Computed values

Sc2Co5InB2 (P4/mbm) by r2SCAN => magnitude of C$_Q$(In) 138 MHz, highest In NQR frequency 22.9 MHz, V$_{zz}$ at the B nucleus 0.32 ×10²¹ V/m², asymmetry parameter of the electric field gradient at B 0.61, magnitude of C$_Q$(B) 0.313 MHz, highest B NQR frequency 0.166 MHz
MgPt$_5$ (Cmmm) by r2SCAN => C$_{44}$ 114 GPa, C$_{55}$ 116 GPa, C$_{66}$ 91.8 GPa
EuMgGa3 (I-4m2) by r2SCAN => Eu 5d projected DOS at the Fermi level (states/eV per Eu atom) 0.36, Eu 4f projected DOS at the Fermi level (states/eV per Eu atom) 0.45, Ga 4s projected DOS at the Fermi level (states/eV per Ga atom) 0.023, Ga 4p projected DOS at the Fermi level (states/eV per Ga atom) 0.22
IrF$_3$ (C2/m) by r²SCAN+rVV10 => m$_{dh}$* 10 m_0, N$_v$ at 300 K 8.4e+20 per cm³, VB1–VB2 splitting 0.22 eV
Fr$_2$ZnBr$_4$ (P2$_1$/m) by r²SCAN+rVV10 => average volume of francium atoms by Bader partitioning 43.8 Å3, average volume of zinc atoms by Bader partitioning 13.5 Å3, average volume of bromine atoms by Bader partitioning 41.7 Å3
V$_5$Ru$_4$Rh (P4/mmm) by r2SCAN => resistivity–mean free path product along the worst axis 12.0 ×10⁻¹⁶ Ω m², degree of spin polarization of the current 26 %
La$_2$MgPd$_4$Zn$_3$ (P-4m2) by r2SCAN => formation energy per atom -0.67 eV atom⁻¹
SrYPd$_4$In$_2$ (P-6m2) by r2SCAN => mean Bader charge on strontium atoms 1.38 e, mean Bader charge on yttrium atoms 1.77 e, mean Bader charge on palladium atoms -0.93 e, mean Bader charge on indium atoms 0.28 e